Calculations on gaseous MnCp(CO)(N2) (name: carbonyl(cyclopentadienyl)(dinitrogen)manganese) with ωB97M-V//ωB97X-D3(BJ) (remark: a ground state's spin is unsure) yield a Mn 3d share of the orbital emptied by vertical ionization of 77 %, a C 2p share of the orbital emptied by vertical ionization of 13 %, a O 2p share of the orbital emptied by vertical ionization of 7 % and a root-mean-square radius of the orbital emptied by vertical ionization of 1.3 Å.